Task: estimate the r2SCAN result for cubic Mo$_{4}$Co$_{2}$N [Fd$\bar{3}$m] (remark: the magnetic order is undecided).
Answer: maximum local magnetic moment 1.11 μB, volume magnetization μ$_{0M}$ 0.30 T, absolute spin polarisation at the Fermi level 10 % and magnetic energy difference ΔE = E$_{other}$ − E$_{FM}$ (lowest-energy other order) 0.0 meV per magnetic atom

Q: What does HSE06 give for ThGeO4 [I41/a]?
A: The calculated E$_{gap}$ is 6.1 eV.